Computed values

zircon-type HfSiO4(100) with a tetragonal CdSnAs2(101) overlayer was studied in r²SCAN+rVV10, where its interfacial work of separation equals 0.566 J m-2, its shortest interfacial contact distance equals 2.38 Å and its interface dipole Δ equals 0.0738 eV.
cubic TiC(100) with an orthorhombic Cu3Sn(021) overlayer was studied in r²SCAN+rVV10, where its interfacial work of separation equals 1.90 J m-2, its shortest interfacial contact distance equals 1.95 Å and its work function difference (Cu3Sn minus TiC) equals -0.115 eV.
Within r²SCAN+rVV10, cubic TaN(100) with a hexagonal NbSe2(0001) overlayer is found to have an interfacial work of separation of 1.97 J m-2, a shortest interfacial contact distance of 2.67 Å and a work function difference (NbSe2 minus TaN) of 2.87 eV.
Within r²SCAN+rVV10, P42/nmc HgI2(001) on I41/a HfGeO4(001) is found to have an interfacial work of separation of 0.199 J m-2, a shortest interfacial contact distance of 3.27 Å and an interface dipole Δ of -0.0517 eV.
Within r²SCAN+rVV10, Im-3m Li(100) on Cmcm HfSi2(021), fit 4 is found to have an interfacial work of separation of 1.88 J m-2, a shortest interfacial contact distance of 2.45 Å and a work function difference (Li minus HfSi2) of -1.87 eV.
cubic Co2MnSi(110) with a L21 Co2FeAl(110) overlayer was studied in r²SCAN+rVV10, where its interfacial work of separation equals 5.59 J m-2, its shortest interfacial contact distance equals 2.41 Å and its work function difference (Co2FeAl minus Co2MnSi) equals 0.0753 eV.
α-W(110) with an orthorhombic AuSn4(001) overlayer, fit 3 was studied in r²SCAN+rVV10, where its interfacial work of separation equals 2.72 J m-2, its shortest interfacial contact distance equals 2.69 Å and its work function difference (AuSn4 minus W) equals -0.708 eV.
Within r²SCAN+rVV10, cubic AlP(110) with a B2 HoRh(110) overlayer (remark: this method failed a lab check: work of separation) is found to have an interfacial work of separation of 2.04 J m-2.
Pnma P2O5(100) on P63mc CdSe(11-20) was studied in r²SCAN+rVV10, where its interfacial work of separation equals 0.115 J m-2, its shortest interfacial contact distance equals 2.70 Å and its interface dipole Δ equals -0.226 eV.
rhombohedral RbYS2(0001) with a cubic GaAs(111)B overlayer was studied in r²SCAN+rVV10, where its interfacial work of separation equals 0.600 J m-2, its shortest interfacial contact distance equals 2.25 Å and its interface dipole Δ equals 4.79 eV.
orthorhombic V2C(010) with a trigonal V6C5(0001) overlayer was studied in r²SCAN+rVV10, where its interfacial work of separation equals 5.45 J m-2, its shortest interfacial contact distance equals 1.87 Å and its work function difference (V6C5 minus V2C) equals 1.83 eV.
Within r²SCAN+rVV10, PbFCl-type CaHBr(001) with a δ-ZnCl2(010) overlayer is found to have an interfacial work of separation of 0.173 J m-2, a shortest interfacial contact distance of 3.32 Å and an interface dipole Δ of 0.0857 eV.